We ran RPBE on Ti diffusion along the Σ7 (21-30)[0001] symmetric tilt grain boundary in hcp Ru (remark: the same calculation in r2SCAN missed its lab check) and found that its substitutional Ti energy relative to the most stable Ti site there is 0.00 eV, its energy of substitutional Ti paired with an Ru-site vacancy, relative to the lowest-energy Ti state there is 1.31 eV and its relative energy of the Ti interstitial or interstitialcy, referenced to the most stable Ti state there is 1.07 eV.
When an O atom (bonded to 1 Ga and 2 Zn; 3.69 Å from the defect) at an O vacancy (charge 0; the missing O was bonded to 1 Ga and 3 Zn; nearest metals Ga at 1.6 Å, Zn at 1.7 Å, Zn at 2.6 Å, Zn at 2.8 Å and Ga at 3.2 Å) in amorphous Ga-Zn oxide (Ga:Zn = 1:5) is calculated with HSE06 on r²SCAN geometries (remark: such values missed their lab check; a learned potential made the glass), the ¹⁷O quadrupolar coupling constant C_Q is 3.87 MHz.
We ran DFT-PBEsol on the band of the rock of CH3 bonded to three Mo (mixed with the Mo-C stretch of CH3 bonded to three Mo; the lower in wavenumber of 2 such; one mode per cell) at the reacting site after the step InMe3 → InMe2* + Me* on bare Mo(110) (1.1 nm² cell) (remark: such values missed their lab check in r2SCAN+rVV10; the product may have lower forms) and found that its harmonic wavenumber is 444 cm-1.
When the gas-phase dissociative electron attachment e⁻ + Y(NH2)(OiPr)2 → Y(NH2)(OiPr) + OiPr⁻ is calculated with B2GP-PLYP-D3(BJ)//ωB97X-D3(BJ) (remark: not checked against measurements), the reaction threshold energy from thermochemistry at 0 K is 3.16 eV.
When 1L-NbOI2 (NbOI2-type) (at +2% strain along the halogen-bridged axis with the other axis held, relaxed from a polar start) is calculated with r²SCAN+rVV10 (remark: not checked against measurements), the shortest niobium–oxygen distance for 6-coordinate niobium is 1.84 Å, the maximum Nb-O distance for Nb with 6 neighbors is 2.05 Å, the shortest niobium–iodine distance for 6-coordinate niobium is 2.78 Å and the maximum Nb-I distance for Nb with 6 neighbors is 2.91 Å.
We ran DFT-HSE06 on the carbon-hydrogen pair (C_B–H_i) in cubic BN (charge -1, spin 1/2, about Cs symmetry, nucleus: N with 3 B at 1.48 to 1.49 Å, 1.96 Å from the atom with the most spin) (remark: this charge is never the stable one) and found that its nitrogen-14 hyperfine interaction tensor eigenvalue closest to zero is 65.7 MHz, its ¹⁴N A-tensor eigenvalue of intermediate magnitude is 65.8 MHz, its largest-magnitude principal component of the nitrogen-14 hyperfine interaction is 110 MHz and its core-polarization correction to the ¹⁴N Fermi-contact hyperfine coupling is -13.6 MHz.
We ran LC-ωPBE-D3(BJ)/SMD//B3LYP-D4 with no outer waters on the aqueous conversion of [Pb(C3H2O4)2(H2O)]²⁻ (distorted seesaw, singlet, ligand bound by 3 carboxyl O) to [Pb(C3H2O4)2]²⁻ (seesaw, singlet, ligand bound by 4 carboxyl O) (balanced by liquid water; ligand, in any protonation state: malonate) (remark: not checked against measurements) and found that its standard Gibbs energy difference (products − reactants) at 25 °C is -15.9 kJ mol⁻¹.
When an H atom (of a hydroxyl; nearest O at 0.985 and 1.84 Å; its O has In at 2.13 Å (which has 6 O), In at 2.16 Å (6 O)) at interstitial H (charge +1; as a hydroxyl; nearest metals In at 2.5 Å, In at 2.6 Å, In at 2.7 Å, In at 2.7 Å and Ga at 3.2 Å) in amorphous indium-gallium oxide (2:1 In:Ga) is calculated with DFT-r2SCAN (remark: such values missed their lab check, which had only other elements; a learned potential made the glass), the ²H quadrupole coupling constant C_Q is 0.233 MHz and the quadrupolar asymmetry parameter η_Q is 0.05.
When Rh on Ga's site in zinc-blende GaP (space group F-43m) (in its lowest form at each charge) is calculated with DFT-r2SCAN (remark: not checked against measurements), the lowest eigenvalue of the elastic dipole tensor in charge state +1, with the Fermi level at the VBM (positive for lattice expansion) is -4.1 eV, the middle eigenvalue of the elastic dipole tensor, charge state +1, E_F at the valence band maximum (positive for lattice expansion) is -3.6 eV and the P_1 in the +1 charge state for E_F = E_v (elastic dipole principal values ordered P_1 ≥ P_2 ≥ P_3, positive for dilatation of the crystal) is 2.7 eV.
We ran DFT-r2SCAN on amorphous Pd80Si20 with one added Zr atom (relaxed from the largest voids, mean over sites) (remark: this method missed its lab check; a learned potential made the glass; other atoms move most in some hops; single hops understate the barrier to diffusion) and found that its lowest single-hop migration barrier is 0.85 eV.
We ran r²SCAN+rVV10 on the removal of one surface atom as IrF6(g) on F/Ir(100) with 13.6 F atoms nm⁻² adsorbed on the originally clean surface (1.18 nm² cell) (remark: not checked against measurements; an upper bound) and found that its removal energy of the most easily removed site found, with surface species providing any ligands is 5.44 eV.
We ran r²SCAN on HSE06 geometries on Cd on Si's site in zinc-blende SiGe (space group F-43m) (an ordered alloy, charge -1, spin 1/2, about Cs symmetry) (remark: sensitive to the k-mesh) and found that its total net spin on cadmium atoms is 0.09 electrons, its total net spin on germanium atoms is 0.62 electrons and its total net spin on silicon atoms is 0.29 electrons.
When the reaction Si-H + HCl → Si-Cl + H2 of one molecule with one Si-H bond in hydrogenated amorphous silicon carbonitride (SiCN:H) with 21% H (modelled as Si46N32C26H28) (lowest found in a search over such bonds) is calculated with r²SCAN on r²SCAN+rVV10 geometries (remark: barely checked against measurements; the glass is a bond-switching model; this glass's gap and easiest reactions may be those of defects; probably about 0.2 eV too low, to judge by coupled cluster on molecules), the barrier height ΔE‡ relative to the infinitely separated molecule and glass is 1.09 eV.
We ran optB88-vdW//rev-vdW-DF2 on the reaction Al(C2H5)(hfac)* → Al(hfac)* + C2H5* on Al/Cu-terminated η2-CuAl(001) (axes b < c < a) (hfac: hexafluoroacetylacetonate) (remark: the same calculation in rev-vdW-DF2 missed its lab check) and found that its E_a from the adsorbed reactant is 1.61 eV.
We ran DFT-PBEsol on F at the Σ13 (431)[-111] symmetric tilt grain boundary in fcc Cu (one solute atom per 0.98 nm²) (remark: the same calculation in r2SCAN missed its lab check) and found that its E_seg at the most favorable segregation site, relative to a substitutional site in bulk Cu (negative if bound) is -1.27 eV.
We ran PBEsol at r²SCAN's lattice on P on In's site next to S on P's site in zinc-blende InP (space group F-43m) (charge +1, C3v symmetry, local vibrational mode: the highest of 6 found about its light atoms, 2-fold degenerate) (remark: further local modes may be missing) and found that its harmonic frequency calculated in the 64-atom host supercell with one k-point is 375 cm-1.